formula; symmetry; functional; atomic volume [A^3/atom]
Hg3MgLi4; #229; PBE; 18.5
Pd2As3P; #1; PBEsol; 18.7
NbTa5N6; #189; r2SCAN; 11.4
GeSiO4; #47; PBEsol; 8.6